Simulation summary

1. orthorhombic Ti2GeO3 (Cmc21): r²SCAN+U density 4.57 g/cm³, energy above competing phases 48 meV/atom
2. orthorhombic Zr3TiN5 (Cmcm): r2SCAN net moment 0.00 μB per atom
3. tetragonal Ni2HfO4 (P-4m2): r²SCAN+U volume 11.2 Å³ per atom
4. cubic Co3Zn (Fm-3m): r2SCAN net moment 1.30 μB per atom